{"formula": "monoclinic Ag2BeSiSe2S2", "sg": "C2, no. 5", "xc": "HSE06 with spin-orbit coupling where it matters, averaged at 300 K, over all directions", "average effective mass of holes with the HSE06 hybrid functional [mₑ]": 0.97}
{"formula": "monoclinic Mg2Al2GeTe3", "sg": "P2_1, no. 4", "case": "carriers: holes", "xc": "HSE06 with spin-orbit coupling where it matters, averaged at 300 K, over all directions", "average effective mass of holes with the HSE06 hybrid functional [mₑ]": 0.66}
{"formula": "CdZn4Be3Se8", "sg": "P1", "case": "carriers: holes", "xc": "HSE06 with spin-orbit coupling where it matters, averaged at 300 K, over all directions", "average effective mass of holes with the HSE06 hybrid functional [mₑ]": 0.57}
{"formula": "tetragonal GaAlSb2", "sg": "P-4m2, no. 115", "xc": "HSE06 with spin-orbit coupling where it matters, averaged at 300 K, over all directions", "average effective mass of holes with the HSE06 hybrid functional [mₑ]": 0.32}
{"formula": "orthorhombic AlAs", "sg": "Pbam, no. 55", "case": "carriers: holes", "xc": "HSE06 with spin-orbit coupling where it matters, averaged at 300 K, over all directions", "average effective mass of holes with the HSE06 hybrid functional [mₑ]": 0.67}
{"formula": "rhombohedral BeB12N2", "sg": "R-3m, no. 166", "xc": "HSE06 with spin-orbit coupling where it matters, averaged at 300 K, over all directions", "average effective mass of holes with the HSE06 hybrid functional [mₑ]": 0.53}
{"formula": "Mg5Zn2AlSbTe7", "sg": "Pmm2", "case": "carriers: holes", "xc": "HSE06 with spin-orbit coupling where it matters, averaged at 300 K, over all directions", "average effective mass of holes with the HSE06 hybrid functional [mₑ]": 0.44}
{"formula": "orthorhombic Be4TeS3", "sg": "Pmc2_1, no. 26", "case": "carriers: holes", "xc": "HSE06 with spin-orbit coupling where it matters, averaged at 300 K, over all directions", "average effective mass of holes with the HSE06 hybrid functional [mₑ]": 0.72}